| Compound | Symmetry | Theory | Result |
|---|---|---|---|
| Y5Al2Bi | I4/mcm, no. 140 | DFT (r2SCAN) | mean Bader effective charge QB of Y 1.26 e; mean Bader effective charge QB of Al -2.13 e; mean Bader effective charge QB of Bi -2.01 e |
| SnSO4 (stannous sulfate) | P21/c, no. 14 | DFT (r2SCAN) | mean Bader effective charge QB of Sn 1.58 e; mean Bader effective charge QB of S 4.07 e; mean Bader effective charge QB of O -1.41 e |